Simulation summary

- Hf(OEt)4 adsorbed on TiN(111), with a full layer of O in the places of the next N, coverage 0.68 per nm², reacted: split into HfC6H15O3 (on O) and C2H5O (on Ti), 1 Hf-O bond opened: r²SCAN+rVV10 (remark: not checked against measurements; an idealized termination; counts from the monomer, though the vapour can be largely dimers; other products may be lower) reactive adsorption energy from the gas (negative if exothermic) -2.85 eV
- acetylacetone (enol) adsorbed on α-cristobalite SiO2(101) with 2.4 OSiMe3 and 2.4 OH per nm², coverage 0.61 per nm², reacted: C6H11O2 (with CH3 from the surface, on Si), 1 O-H bond opened and 1 O-H bond formed: r²SCAN+rVV10 (remark: not checked against measurements; one of several forms of this termination; other products may be lower) reactive adsorption energy from the gas (negative if exothermic) -1.41 eV
- HfI4/α-Al2O3(0001) (clean surface), coverage 0.73 per nm², reacted: split into HfI3 (on Al and O) and I (on Al), 1 Hf-I bond opened: HSE06-D3//r²SCAN+rVV10 (remark: not checked against measurements; other products may be lower) reactive adsorption energy from the gas (negative if exothermic) -5.88 eV
- SiF4 on the chlorinated rutile TiO2(110) surface carrying 2.6 terminal and 2.6 bridging Cl atoms per nm², coverage 0.87 per nm², reacted: split into SiF3 (on O) and F (on Ti), 1 Si-F bond opened: HSE06-D3//r²SCAN+rVV10 (remark: not checked against measurements; depends on the slab's thickness; other products may be lower) reactive adsorption energy from the gas (negative if exothermic) -0.76 eV
- hexafluorobutadiene adsorbed on fluorinated monoclinic HfO2(001), with 7.6 bridging F per nm², coverage 0.95 per nm², reacted: split into C4F5 (on Hf and O) and F (on Hf), 1 C-F bond opened: rev-vdW-DF2//r²SCAN+rVV10 (remark: not checked against measurements; one of several forms of this termination; the surface is metastable, as it has a lower form; other products may be lower) reactive adsorption energy from the gas (negative if exothermic) -1.83 eV
- SiH4/m-ZrO2(001) (clean surface), coverage 0.93 per nm², reacted: split into SiH3 (on O and Zr) and H (on Zr), 1 Si-H bond opened: ωB97M-V//r²SCAN+rVV10 (remark: not checked against measurements; the surface is metastable, as it has a lower form; other products may be lower) reactive adsorption energy from the gas (negative if exothermic) -1.95 eV
- RuCp2 adsorbed on bare Ir(111), coverage 0.98 per nm², reacted: split into RuC10H8 (on Ir) and 2 × H (on Ir), 2 C-H bonds opened: r²SCAN+rVV10 (remark: this method missed its lab check; other products may be lower) reactive adsorption energy from the gas (negative if exothermic) -2.68 eV
- CoCp(CO)2 adsorbed on bare Ru(0001), coverage 0.99 per nm², reacted: split into CoC6H5O (on Ru) and CO (on Ru), 1 Co-C bond opened: rev-vdW-DF2 (remark: the same calculation in r2SCAN+rVV10 missed its lab check; other products may be lower) reactive adsorption energy from the gas (negative if exothermic) -3.82 eV
- β-phase Si3N4(0001) with 6.0 NH2 and 6.0 NH per square nanometre and CO adsorbed on it, coverage 0.67 per nm², reacted: CH2NO (with NH2 from the surface, on Si): ωB97M-V//r²SCAN+rVV10 (remark: not checked against measurements; other products may be lower) reactive adsorption energy from the gas (negative if exothermic) 0.12 eV
- EtOH adsorbed on hydroxylated wurtzite ZnO(0001), with 5.6 bridging OH per nm², coverage 0.92 per nm², reacted: split into C2H5O (on Zn) and H (on O), 1 O-H bond opened: HSE06-D3//r²SCAN+rVV10 (remark: not checked against measurements; the slab has an unscreened polarization field; other products may be lower) reactive adsorption energy from the gas (negative if exothermic) -1.41 eV
- single nitrogen atom adsorbed on the clean α-MoO3(010) surface, coverage 0.77 per nm², reacted: NO (with O from the surface, on Mo): r²SCAN+rVV10 (remark: not checked against measurements; other products may be lower) reactive adsorption energy from the gas (negative if exothermic) -2.78 eV
- AlMe3 adsorbed on bare bixbyite In2O3(111), coverage 0.56 per nm², reacted: split into AlCH3 (on O) and C2H6 (unbound), 2 Al-C bonds opened and 1 C-C bond formed: r²SCAN+rVV10 (remark: not checked against measurements; electrons probably enter the slab's conduction band, so it's sensitive to the cell and method; counts from the monomer, though the vapour can be largely dimers; other products may be lower) reactive adsorption energy from the gas (negative if exothermic) -4.35 eV
- adsorbed SiH2Cl2 on unpassivated Ge(100) with a p(2×2) buckled-dimer reconstruction, coverage 0.78 per nm², reacted: split into SiH2Cl (on Ge) and Cl (on Ge), 1 Si-Cl bond opened: RPBE-D3//r²SCAN+rVV10 (remark: the same calculation in r2SCAN+rVV10 missed its lab check; other products may be lower) reactive adsorption energy from the gas (negative if exothermic) -1.23 eV
- (CH3)2AlCl adsorbed on unterminated Rh(111), coverage 1.01 per nm², reacted: split into AlCH3Cl (on Rh) and CH3 (on Rh), 1 Al-C bond opened: r²SCAN+rVV10 (remark: this method missed its lab check; counts from the monomer, though the vapour can be largely dimers; other products may be lower) reactive adsorption energy from the gas (negative if exothermic) -2.53 eV
- acetic acid adsorbed on Si0.5Ge0.5(100), with OH on each dimer's Si and H on its Ge, on alternate sides of the row, coverage 0.82 per nm², reacted: 1 of its O on 1 Si, 1 of its C on 1 Ge, inserted into a surface bond, and in the surface 1 Ge-Si bond opened: rev-vdW-DF2//r²SCAN+rVV10 (remark: not checked against measurements; one random arrangement of the alloy; other products may be lower) reactive adsorption energy from the gas (negative if exothermic) -0.90 eV
- SiH2I2/c-TaN(100), clean surface, distorted, coverage 0.65 per nm², reacted: split into SiH2I (on Ta) and I (on Ta), 1 I-Si bond opened: r²SCAN+rVV10 (remark: this method missed its lab check; the thin slab distorts; the surface is metastable, as it has a lower form; other products may be lower) reactive adsorption energy from the gas (negative if exothermic) -3.74 eV